SnInCd<sub>2</sub> in P4/mmm, No. 123 was studied in r2SCAN, where its shear modulus equals 7 GPa and its Young's modulus equals 19 GPa.
GaCuGe<sub>2</sub>N<sub>4</sub> in I-4, No. 82 was studied in r2SCAN+rVV10, where its shear modulus equals 99 GPa and its Young's modulus equals 256 GPa.